First-principles data

When the reaction O-H* + MoOF4 → O-MoOF3* + HF on amorphous Ta<sub>2</sub>O<sub>5</sub> surface bearing 4.7 OH groups per nm² (1.27 nm² of surface per supercell) is calculated with ωB97M-V//r2SCAN+rVV10 (remark: r2SCAN+rVV10 missed its lab check on barriers; a lower path may exist; a proton moves first, over the path's highest saddle; includes a surface proton's move; one patch of a glass that a learned potential made; the slab has a lower form), the E<sub>TS</sub> − E<sub>IS</sub>, with the adsorbed state as initial state (IS) is 0.47 eV.